Task: estimate the TASK result for C on Si's site near the interface of Al2O3 on 4H-SiC(0001) (3.4 Å into the 4H-SiC from interface 1, the Si face, (0001), of 4H-SiC against Al2O3, at a site bonded to 4 C) (remark: one site in one model; shallow levels aren't counted).
Answer: stable charge across the gap of 4H-SiC 0.00 e

Task: estimate the HSE06 result for a C dangling bond (backed by three C, a C on a Si site of the top layer) with added Br near the interface of SiO2 on the polar faces of 4H-SiC (model 4) (1.1 Å inside 4H-SiC from interface 1, SiO₂/4H-SiC on the (0001) Si face) (remark: one site in one model; shallow levels aren't counted; a lower structure may be missing; its depth differs with its charge).
Answer: stable charge across the gap of 4H-SiC 0.00 e